Computed values

r²SCAN predicts that Cl at the Σ3 (111)[1-10] symmetric tilt grain boundary in bcc Mo (substituting for Mo, 2.91 solute atoms per nm²) (remark: the solute changed the boundary's structure) has a minimum Cl–Mo separation of 2.35 Å, a net Bader charge of the Cl solute atom of -0.94 e and a segregation-induced normal expansion of the grain boundary, relative to the undecorated boundary of -0.17 Å.